Computed values

Formula, Symmetry, System, Functional, Result
Rb13LiAg7Tb7Cl42, R3, -, r2SCAN+rVV10, density 3.73 g/cc; energy above the convex hull of competing phases 30 meV per atom
Zn3CoSe4, P-4m2, (114) surface, the study of adsorption in HSE06 (starting from r2SCAN's structures), ΔE_ads(CO) at the HSE06 level -0.70 eV